1. 4H-SiC (P63mc), Sb on C's site, 4H polytype, hexagonal (h) C site, charge +1, no free-carrier scattering, averaged over directions: r²SCAN + T-matrix and Boltzmann transport (remark: this method missed its lab check on dopants that give free carriers; the defect's scattering is probably a little low) phononic thermal conductivity at room temperature with 1 × 10¹⁷ defects per cubic centimeter 422 W/m·K, k_L (300 K, defect conc. 1e18 cm⁻³) 388 W/m·K, phonon contribution to the thermal conductivity at room temperature with 1 × 10¹⁹ defects per cm³ 296 W/m·K, κ_L at room temperature with 1 × 10²⁰ defects/cm³ 146 W/m·K